Si2Cl6 adsorbed on α-cristobalite SiO2(101) with 4.9 Si-CH3 per nm², coverage 0.61 per nm², intact; r²SCAN+rVV10; deformation energy of the substrate 0.01 eV; molecular deformation energy on adsorption 0.00 eV; ΔE_int of the deformed adsorbate and slab -0.40 eV; non-local van der Waals contribution to the adsorption energy -0.32 eV
benzotriazole adsorbed on bare Si(100), with buckled dimers (p(2×2)), adsorbed without dissociation, 0.85/nm²; r²SCAN+rVV10; deformation energy of the substrate 1.17 eV; molecular deformation energy on adsorption 4.16 eV; ΔE_int of the deformed adsorbate and slab -7.56 eV; non-local van der Waals contribution to the adsorption energy -0.44 eV
SiH3(NEt2) adsorbed on Si0.5Ge0.5(100)-(2×1), with one H on each dimer atom, adsorbed without dissociation, 0.82/nm²; r²SCAN+rVV10 (remark: one random arrangement of the alloy); deformation energy of the substrate 0.00 eV; molecular deformation energy on adsorption 0.05 eV; ΔE_int of the deformed adsorbate and slab -0.51 eV; non-local van der Waals contribution to the adsorption energy -0.35 eV
N2 adsorbed on TiN(111) with O occupying all sites of the next N layer, adsorbed without dissociation, 1.08/nm²; r²SCAN+rVV10 (remark: an idealized termination); deformation energy of the substrate 0.00 eV; molecular deformation energy on adsorption 0.00 eV; ΔE_int of the deformed adsorbate and slab -0.11 eV; non-local van der Waals contribution to the adsorption energy -0.09 eV; adsorption ΔZPE 0.01 eV; highest harmonic vibrational frequency of the adsorbate 2425 1/cm
Hf(OEt)4 adsorbed on Ru(0001), with a full layer of H in fcc hollows, adsorbed without dissociation, 0.63/nm²; r²SCAN+rVV10 (remark: at best metastable, as a reacted form is lower in r2SCAN+rVV10); deformation energy of the substrate 0.01 eV; molecular deformation energy on adsorption 0.10 eV; ΔE_int of the deformed adsorbate and slab -1.17 eV; non-local van der Waals contribution to the adsorption energy -0.88 eV
Hf(OiPr)4 adsorbed on bare Mo(110), adsorbed without dissociation, 0.65/nm²; r²SCAN+rVV10; deformation energy of the substrate 0.38 eV; molecular deformation energy on adsorption 3.07 eV; ΔE_int of the deformed adsorbate and slab -7.12 eV; non-local van der Waals contribution to the adsorption energy -1.50 eV
O2 on fluorinated m-HfO2(-111), surface F density 18.3 × 10¹⁴ cm⁻², adsorbed without dissociation, 0.76/nm²; r²SCAN+rVV10 (remark: the surface is metastable, as it has a lower form); deformation energy of the substrate 0.01 eV; molecular deformation energy on adsorption 0.00 eV; ΔE_int of the deformed adsorbate and slab -0.19 eV; non-local van der Waals contribution to the adsorption energy -0.13 eV; adsorption ΔZPE 0.02 eV; highest harmonic vibrational frequency of the adsorbate 1619 1/cm
HNEtMe adsorbed on hydroxylated α-Al2O3(0001), with 15.3 bridging OH per nm², adsorbed without dissociation, 0.73/nm²; r²SCAN+rVV10; deformation energy of the substrate 0.04 eV; molecular deformation energy on adsorption 0.01 eV; ΔE_int of the deformed adsorbate and slab -0.75 eV; non-local van der Waals contribution to the adsorption energy -0.27 eV
TaF5 adsorption complex on clean Cu(111), adsorbed without dissociation, 1.14/nm²; r²SCAN+rVV10; deformation energy of the substrate 0.02 eV; molecular deformation energy on adsorption 0.60 eV; ΔE_int of the deformed adsorbate and slab -1.27 eV; non-local van der Waals contribution to the adsorption energy -0.40 eV; adsorption ΔZPE -0.01 eV; highest harmonic vibrational frequency of the adsorbate 692 1/cm
hexafluorobutadiene adsorbed on AlN(0001), with NH2 on three in four of the top Al atoms and NH3 on the rest, adsorbed without dissociation, 1.00/nm²; r²SCAN+rVV10 (remark: the slab has an unscreened polarization field; at best metastable, as a reacted form is lower in r2SCAN+rVV10); deformation energy of the substrate 0.01 eV; molecular deformation energy on adsorption 0.06 eV; ΔE_int of the deformed adsorbate and slab -0.59 eV; non-local van der Waals contribution to the adsorption energy -0.35 eV
acetone adsorbed on bare anatase TiO2(101), adsorbed without dissociation, 0.86/nm²; r²SCAN+rVV10; deformation energy of the substrate 0.23 eV; molecular deformation energy on adsorption 0.04 eV; ΔE_int of the deformed adsorbate and slab -1.46 eV; non-local van der Waals contribution to the adsorption energy -0.30 eV
ZrCl4 adsorbed on H-terminated Ge(100)-(2×1) with one H per dimer atom, adsorbed without dissociation, 0.78/nm²; r²SCAN+rVV10; deformation energy of the substrate 0.03 eV; molecular deformation energy on adsorption 0.10 eV; ΔE_int of the deformed adsorbate and slab -0.70 eV; non-local van der Waals contribution to the adsorption energy -0.40 eV; adsorption ΔZPE 0.01 eV; highest harmonic vibrational frequency of the adsorbate 411 1/cm
N2H4 on the bare RuAl(110) surface, adsorbed without dissociation, 1.00/nm²; r²SCAN+rVV10; deformation energy of the substrate 0.15 eV; molecular deformation energy on adsorption 0.34 eV; ΔE_int of the deformed adsorbate and slab -2.14 eV; non-local van der Waals contribution to the adsorption energy -0.27 eV; adsorption ΔZPE 0.08 eV; highest harmonic vibrational frequency of the adsorbate 3521 1/cm
SiMe3(OH) adsorbed on bare Ir(111), adsorbed without dissociation, 0.98/nm²; r²SCAN+rVV10; deformation energy of the substrate 0.04 eV; molecular deformation energy on adsorption 0.09 eV; ΔE_int of the deformed adsorbate and slab -1.14 eV; non-local van der Waals contribution to the adsorption energy -0.50 eV
H2S on F/H-terminated GaN(10-10) (one F atop every surface Ga, one H atop every surface N), adsorbed without dissociation, 1.01/nm²; r²SCAN+rVV10; deformation energy of the substrate 0.03 eV; molecular deformation energy on adsorption 0.00 eV; ΔE_int of the deformed adsorbate and slab -0.55 eV; non-local van der Waals contribution to the adsorption energy -0.15 eV; adsorption ΔZPE 0.06 eV; highest harmonic vibrational frequency of the adsorbate 2687 1/cm
NH3 adsorption complex on clean Re(0001), adsorbed without dissociation, 0.95/nm²; r²SCAN+rVV10; deformation energy of the substrate 0.08 eV; molecular deformation energy on adsorption 0.01 eV; ΔE_int of the deformed adsorbate and slab -1.32 eV; non-local van der Waals contribution to the adsorption energy -0.20 eV; adsorption ΔZPE 0.11 eV; highest harmonic vibrational frequency of the adsorbate 3537 1/cm
CF3COOH adsorbed on bare monoclinic WO3(001), coverage 0.92 per nm², intact; r²SCAN+rVV10; deformation energy of the substrate 0.28 eV; molecular deformation energy on adsorption 0.12 eV; ΔE_int of the deformed adsorbate and slab -1.70 eV; non-local van der Waals contribution to the adsorption energy -0.35 eV
SiH3(NiPr2) adsorbed on bare C54-TiSi2(001), coverage 0.64 per nm², intact; r²SCAN+rVV10 (remark: the thin slab distorts; the surface is metastable, as it has a lower form; a bond of the surface opens); deformation energy of the substrate 0.35 eV; molecular deformation energy on adsorption 1.91 eV; ΔE_int of the deformed adsorbate and slab -3.80 eV; non-local van der Waals contribution to the adsorption energy -0.57 eV
Si(nPr)Cl3 adsorbed on β-Si3N4(0001) with 6.0 NH2 and 6.0 NH per nm², adsorbed without dissociation, 0.67/nm²; r²SCAN+rVV10; deformation energy of the substrate 0.01 eV; molecular deformation energy on adsorption 0.00 eV; ΔE_int of the deformed adsorbate and slab -0.56 eV; non-local van der Waals contribution to the adsorption energy -0.35 eV